DFT results

r²SCAN+rVV10 gives triclinic C₁₈H₁₆IS₈ [#2] a field gradient Vzz (I) of -3.48 ×10²¹ V/m², a field gradient's asymmetry (I) of 0.80, a quadrupole coupling size (I) of 57.8 MHz and a highest NQR line (I) of 15.8 MHz.